With HSE06, we obtain for a random solid solution of ZrSe₁.₅₁₉Te₀.₄₈₁ in P3̄m1 a lowest direct bandgap Eg^dir at the computed k-points of 1.47 eV.